WC run on hexagonal Ga2Co2S5 (P63/mmc) finished: DOS near EF (about ±0.4 eV) = 0.407 states/eV per atom, spin polarization near the Fermi level = 17.41 %, largest atomic spin magnetic moment = 0.870 μ_B
DFT-PBEsol run on rhombohedral AlCo8Nb2Ta (R3m), ferromagnetic (11-20) sheets with alternating magnetization finished: DOS near EF (about ±0.4 eV) = 1.333 states/eV per atom, spin polarization near the Fermi level = -0.66 %, ΔE vs. the FM-initialized calculation = 0.66 meV per Co atom